## aqueous cleavage of the Si-N bond of Si(SiH3)3-NHSiH3 (a cluster model of silicon-rich nitride) by HF with H3O⁺, 3 further explicit waters, etchant at 1 mol/L, its parts already together, associative path
ωB97M-V/SMD//B3LYP-D4 results
remark: this method missed its lab check
electronic energy of the reactant complex relative to the separated reactants: -51.9 kJ/mol
electronic energy of the first transition state relative to the separated reactants (Si-F forms and 2 H transfers): -51.8 kJ/mol
electronic energy of the intermediate relative to the separated reactants (adduct): -76.5 kJ/mol
electronic energy of the product complex relative to the separated reactants: -112.7 kJ/mol

## the aqueous cleavage of the Si-O bond of Si(C(CH3)3)(OH)2-OSiH3 (a cluster model of a low-k film or a silane's monolayer) by HF with H3O⁺, 3 further explicit waters, etchant at 1 mol/L, its parts already together, associative path
ωB97M-V/SMD//B3LYP-D4 results
remark: this method missed its lab check
electronic energy of the reactant complex relative to the separated reactants: -48.9 kJ/mol
electronic energy of the first transition state relative to the separated reactants (Si-F forms and 3 H transfers): 5.1 kJ/mol
electronic energy of the first intermediate relative to the separated reactants (adduct): -43.9 kJ/mol
electronic energy of the second transition state relative to the separated reactants (H transfer): -11.5 kJ/mol
electronic energy of the second intermediate relative to the separated reactants (adduct): -19.0 kJ/mol
electronic energy of the third transition state relative to the separated reactants (H transfer): -14.7 kJ/mol

## the aqueous cleavage of the Si-Ge bond of Si(OH)3-Ge(GeH3)3 (a cluster model of SiGe) by HF, 3 further explicit waters, etchant at 1 mol/L, associative path
ωB97M-V/SMD//B3LYP-D4 results
remark: this method missed its lab check
electronic energy of the reactant complex relative to the separated reactants: -47.9 kJ/mol
electronic energy of the first transition state relative to the separated reactants (Si-F forms and 2 H transfers): -15.1 kJ/mol
electronic energy of the first intermediate relative to the separated reactants (adduct): -27.5 kJ/mol
electronic energy of the second transition state relative to the separated reactants (Si-Ge breaks): -19.7 kJ/mol
electronic energy of the second intermediate relative to the separated reactants (with the bond broken and a new group on the center): -41.6 kJ/mol
electronic energy of the third transition state relative to the separated reactants (H transfer): -26.4 kJ/mol

## aqueous cleavage of the Si-O bond of Si(C(CH3)3)(CH3)2-OSiH3 (a cluster model of a silylated oxide or low-k film) by acid hydrolysis with H3O⁺, 3 further explicit waters, etchant at 1 mol/L, direct path with no adduct
ωB97M-V/SMD//B3LYP-D4 results
remark: this method missed its lab check; probably too high, as the hydronium must stay beside the bond
electronic energy of the reactant complex relative to the separated reactants: -32.2 kJ/mol
electronic energy of the transition state relative to the separated reactants (Si-O forms, Si-O breaks and H transfer): 43.5 kJ/mol
electronic energy of the product complex relative to the separated reactants: -17.7 kJ/mol

## the aqueous cleavage of the Si-N bond of Si(NH2)2(OH)-NHSiH3 (a cluster model of silicon nitride) by F⁻, 6 further explicit waters, etchant at 1 mol/L, associative path
ωB97M-V/SMD//B3LYP-D4 results
remark: this method missed its lab check
electronic energy of the reactant complex relative to the separated reactants: -56.8 kJ/mol
electronic energy of the first transition state relative to the separated reactants (Si-F forms): -28.3 kJ/mol
electronic energy of the first intermediate relative to the separated reactants (adduct): -46.8 kJ/mol
electronic energy of the second transition state relative to the separated reactants (H transfer): -2.6 kJ/mol
electronic energy of the second intermediate relative to the separated reactants (adduct): -21.2 kJ/mol
electronic energy of the third transition state relative to the separated reactants (Si-N breaks and H transfer): -8.0 kJ/mol

## HCl-mediated splitting of the Ti–O bond in the TiF3-OSi(OH)3 cluster model of titanium silicate in aqueous media, 3 further explicit waters, etchant at 1 mol/L, its parts already together, a path on which the metal first binds the new group
ωB97M-V/SMD//B3LYP-D4 results
remark: this method missed its lab check; includes the metal's uptake of water; the metal may hold too few waters; forms with a further bridge, which can be much lower, were left out
electronic energy of the reactant complex relative to the separated reactants: -104.3 kJ/mol
electronic energy of the first transition state relative to the separated reactants (Ti-Cl forms): -67.7 kJ/mol
electronic energy of the first intermediate relative to the separated reactants (with the bond whole and a new group other than water on the metal): -99.4 kJ/mol
electronic energy of the second transition state relative to the separated reactants (H transfer): -83.6 kJ/mol
electronic energy of the second intermediate relative to the separated reactants (with the bond whole and a new group other than water on the metal): -90.7 kJ/mol
electronic energy of the product complex relative to the separated reactants: -97.9 kJ/mol

## breaking of the Si-O bond in a cluster model of SiGe, SiH2(GeH3)-OH, by HF with H3O⁺ participation in the aqueous phase, 3 further explicit waters, etchant at 1 mol/L, its parts already together, associative path
ωB97M-V/SMD//B3LYP-D4 results
remark: this method missed its lab check
electronic energy of the reactant complex relative to the separated reactants: -38.4 kJ/mol
electronic energy of the first transition state relative to the separated reactants (Si-F forms and 3 H transfers): -10.3 kJ/mol
electronic energy of the intermediate relative to the separated reactants (adduct): -61.4 kJ/mol
electronic energy of the product complex relative to the separated reactants: -60.7 kJ/mol

## the aqueous oxidation of the Zn-Se bond of Zn(OH)(H2O)2-SeH (a cluster model of ZnSe) by H2O2, 3 further explicit waters, etchant at 1 mol/L, multistep oxidation
ωB97M-V/SMD//B3LYP-D4 results
remark: this method missed its lab check; includes the metal's uptake of water; the metal may hold too few waters
electronic energy of the reactant complex relative to the separated reactants: -82.8 kJ/mol
electronic energy of the first transition state relative to the separated reactants (Zn-O forms): -31.6 kJ/mol
electronic energy of the intermediate relative to the separated reactants (with the bond whole and a new group other than water on the metal): -70.6 kJ/mol
electronic energy of the product complex relative to the separated reactants: -228.4 kJ/mol

## aqueous AlF2(H2O)-NHAl(OH)2(H2O) + HCl reaction (Al–N cleavage, AlN cluster model), 3 further explicit waters, etchant at 1 mol/L, its parts already together, a path on which the metal first binds the new group
ωB97M-V/SMD//B3LYP-D4 results
remark: this method missed its lab check; includes the metal's uptake of water; the metal may hold too few waters; forms with a further bridge, which can be much lower, were left out
electronic energy of the reactant complex relative to the separated reactants: -119.0 kJ/mol
electronic energy of the first transition state relative to the separated reactants (Al-Cl forms and H transfer): -76.4 kJ/mol
electronic energy of the intermediate relative to the separated reactants (with the bond whole and a new group other than water on the metal): -116.0 kJ/mol
electronic energy of the second transition state relative to the separated reactants (Al-N breaks): -34.8 kJ/mol
electronic energy of the product complex relative to the separated reactants: -161.6 kJ/mol

## oxidation of the Si-Si bond in the silicon cluster model Si(OH)3-SiH2F by H2O2 in aqueous solution, 3 further explicit waters, etchant at 1 mol/L, multistep oxidation
ωB97M-V/SMD//B3LYP-D4 results
remark: this method missed its lab check
electronic energy of the reactant complex relative to the separated reactants: -53.3 kJ/mol
electronic energy of the first transition state relative to the separated reactants (Si-O forms and H transfer): -28.2 kJ/mol
electronic energy of the intermediate relative to the separated reactants (with the bond whole): -28.5 kJ/mol
electronic energy of the second transition state relative to the separated reactants (2 Si-O bonds form, Si-Si breaks, O-O breaks and H transfer): 14.1 kJ/mol
electronic energy of the product complex relative to the separated reactants: -635.5 kJ/mol

## oxidation of the Si-H bond of Si(SiH3)F2-H by H2O2 in HCl-containing aqueous solution, Si(SiH3)F2-H modelling Si, 3 further explicit waters, etchant at 1 mol/L, its parts already together, multistep oxidation
ωB97M-V/SMD//B3LYP-D4 results
remark: this method missed its lab check
electronic energy of the reactant complex relative to the separated reactants: -34.0 kJ/mol
electronic energy of the first transition state relative to the separated reactants (Si-O forms and H transfer): -9.1 kJ/mol
electronic energy of the intermediate relative to the separated reactants (adduct): -9.8 kJ/mol
electronic energy of the second transition state relative to the separated reactants (Si-O forms, H-O forms, Si-H breaks, O-O breaks and H transfer): 51.9 kJ/mol
electronic energy of the product complex relative to the separated reactants: -505.6 kJ/mol

## aqueous cleavage of the Si-O bond of Si-OH at a corner of the cube Si8O12, whose other corners bear H (a cluster model of SiO2) by water, 3 further explicit waters, in pure water, associative path
ωB97M-V/SMD//B3LYP-D4 results
remark: this method missed its lab check
electronic energy of the reactant complex relative to the separated reactants: -37.8 kJ/mol
electronic energy of the first transition state relative to the separated reactants (Si-O forms): 2.6 kJ/mol
electronic energy of the first intermediate relative to the separated reactants (adduct): -1.2 kJ/mol
electronic energy of the second transition state relative to the separated reactants (2 H transfers): 34.5 kJ/mol
electronic energy of the second intermediate relative to the separated reactants (adduct): 35.6 kJ/mol
electronic energy of the third transition state relative to the separated reactants (2 H transfers): 33.5 kJ/mol